HSE06 band edges on the r2SCAN+rVV10 line-up run on ferroelectric o-phase (Pca21) Hf0.5Zr0.5O2 (001) layer between two grounded W (110) contacts, 8 cation planes thick, ordered alloy, bcc W strained to fit the film, abrupt single-domain model, polarization counted from cubic fluorite, with W in place of all the outermost cations and 1 O added for each outermost cation at its top interface, polarized away from the top interface (remark: this method missed its lab check; the film became distorted at an interface) finished: electron barrier (interface that the polarization points away from) = 2.72 eV, electron barrier (interface that the polarization points toward) = 2.45 eV, hole barrier (interface that the polarization points away from) = 3.08 eV, hole barrier (interface that the polarization points toward) = 3.36 eV